Computed values

evGW0 gives KAg23S8F8 [P1] a calculated E_gap of 1.3 eV.
DFT-r2SCAN gives AlTi2V2N3 [P63/mmc] a calculated E_gap of 0.0 eV.
DFT-r2SCAN gives Sr4In2N [I41/amd] a calculated E_gap of 0.0 eV.
DFT-r2SCAN predicts that AuIr7N16 [P1] has a calculated E_gap of 0.0 eV.